{"compound": "free-standing ZrO₂ slab (parent phase: polar orthorhombic Pca21, orientation: (100), cation layers: 6)", "system": "polar axis along c, each face with 1 extra O in peroxide form per 26 Å² surface cell", "method": "PBEsol on r2SCAN+rVV10 geometries", "remark": "not checked against measurements; the bare film is only metastable; it may have no barrier to the lower form; only metastable", "reaction energy per O added to the bare film as a peroxide from O₂ (negative if favourable) [eV]": -0.097}